Formula & Space group & Case & Method & Result \\
\hline
BiK$_{4}$Rb$_{2}$Sb & P$\bar{6}$m2 & substitutional strontium impurity at the rubidium site (next to 3 Bi and 6 K), with 25% strontium & HSE06 & computed E$_{gap}$ (HOMO-LUMO) 0.000 eV \\
F$_{6}$Na$_{2}$Ti & P$\bar{3}$1m & neutral vacancy on the sodium sublattice, 27-atom cell, μ$_{i}$ = μ$_{i}$(pure element) & r2SCAN+D3(BJ) & ΔE$_{f}$ 7.28 eV \\